Compound	Space group	System	Theory	Remark	Result
h-MnInO3	P63cm, hexagonal	at 600 K	r2SCAN+U	-	lattice thermal conductivity 3.0 W/(m K); isotopically pure lattice thermal conductivity 3.0 W/(m K); lattice thermal conductivity in 100 nm grains 2.5 W/(m K); lattice thermal diffusivity 0.90 mm²/s; isochoric heat capacity 3.34 MJ/(m³ K); heat capacity weighted anharmonic linewidth percent of frequency 6.7
ScIn(AsO4)2	I-4m2	-	r2SCAN meta-GGA	signs depend on the cell's orientation	Pockels coefficient (r51) -1.83 pm/V; Pockels coefficient (r13) -0.71 pm/V
tetragonal BaCaTe4	P4/nbm, tetragonal	at 300 K	r2SCAN+rVV10	-	frequency below which heat is carried (50%) 34 cm-1; frequency below which heat is carried (90%) 76 cm-1
monoclinic Ca5Pt2	C2/c, monoclinic	-	r2SCAN meta-GGA	-	highest mode slope 7.5 cm-1/GPa; highest mode Gruneisen parameter 1.24; least Gruneisen parameter of modes from 50 cm-1 0.2; bulk modulus 38 GPa